First-principles data

## SrGaAlSe₄ (space group P4/nbm, No. 125), (100) surface plane, film thickness 7.7 Å
DFT-PBEsol results
electron affinity: 3.75 eV

## ordered SrZnGe₀.₅Sn₀.₅ (space group P6̄m2, No. 187), (112̄0) surface plane, film thickness 8.9 Å
MS-PBEl results
electron affinity: 3.01 eV

## La₂Se₃ (space group P2₁/m, No. 11), (010) surface plane, film thickness 10.6 Å
DFT-r2SCAN results
electron affinity: 4.04 eV

## MgY₂F₈ (space group C2/m, No. 12), (110) surface plane, film thickness 11.0 Å
DFT-r2SCAN results
electron affinity: 0.94 eV

## Mg2Zn3S5 (space group Imm2), (100) surface, 7.7 Å film
r2SCAN+D4 results
electron affinity: 3.05 eV

## post-perovskite CaSnO₃, (110) surface plane, film thickness 12.0 Å
DFT (LDA) results
electron affinity: 4.39 eV

## Li₄OBr₂ (space group I4/mmm, No. 139), (100) surface plane, film thickness 7.8 Å
WC results
electron affinity: 1.75 eV

## BaSr₂Sc₂O₆ (space group I4/mmm, No. 139), (101) surface plane, film thickness 12.0 Å
HSEsol results
electron affinity: 1.38 eV

## MgBiO₃ (space group R3̄, No. 148), (112̄0) surface plane, film thickness 5.6 Å
DFT-r2SCAN results
electron affinity: 4.94 eV

## ordered Ba₀.₅Sr₀.₅O (space group P6̄m2, No. 187), (112̄0) surface plane, film thickness 9.1 Å
r2SCAN+D3(BJ) results
electron affinity: 0.87 eV

## BeCd2SeTe2 (space group Imm2), (010) surface, 8.5 Å film
TASK results
electron affinity: 2.81 eV

## Rb2KRhCl6 (space group P-3m1), (11-20) surface, 10.5 Å film
rev-vdW-DF2 results
electron affinity: 4.47 eV

## ordered Cd₀.₅Zn₀.₅O (space group Pna2₁, No. 33), (100) surface plane, film thickness 11.8 Å
HISS results
electron affinity: 4.26 eV

## CuV₂F₁₂ (space group P1̄, No. 2), isolated sheet, number of layers: 1
r2SCAN+D3(BJ) results
electron affinity: 7.05 eV

## ordered Mg₀.₅Cd₀.₅S (space group P4̄m2, No. 115), (100) surface plane, film thickness 18.3 Å
r2SCAN+D4 results
electron affinity: 3.79 eV

## NiV2O6 (space group Amm2), (010) surface, 5.3 Å film
DFT-HSE06 results
electron affinity: 5.04 eV

## Ba₂SrSn₂Sb₄ (space group C2/m, No. 12), (010) surface plane, film thickness 5.3 Å
r2SCAN+rVV10 results
electron affinity: 3.11 eV

## Hf₂TiS₆, neutral S-on-Hf antisite defect in a sheet, simulation box of 36 atoms
DFT-PBEsol results
remark: doubtful
electron affinity: 5.33 eV

## InS, Sn substituting for In in a sheet, 1 in 18
DFT-HSE06 results
electron affinity: 4.48 eV

## NpBr₃ (space group P6₃/m, No. 176), (0001) surface plane, film thickness 6.5 Å
HISS results
remark: doubtful
electron affinity: 3.19 eV

## Al₃BNP₃ (space group Cm, No. 8), (010) surface plane, film thickness 7.0 Å
HSE12 results
electron affinity: 3.84 eV

## Be2CdSe3 (space group Fdd2), (010) surface, 11.6 Å film
DFT-PBEsol results
electron affinity: 3.34 eV

## KLi₂Sb (space group Pmmn, No. 59), (100) surface plane, film thickness 14.2 Å
DFT-r2SCAN results
electron affinity: 2.43 eV

## FrInO₂ (space group I4̄2d, No. 122), (110) surface plane, film thickness 15.7 Å
DFT-r2SCAN results
electron affinity: 2.85 eV